According to DFT (r2SCAN), wurtzite-stannite Cu2HgGeS4 [Pmn2_1, No. 31] has a hole polaron coupling constant α of 0.68 and an electron Fröhlich coupling constant of 0.26. At the DFT (r2SCAN) level, wurtzite magnesium telluride [P6_3mc, No. 186] shows a hole polaron coupling constant α of 1.3 and an electron Fröhlich coupling constant of 0.54.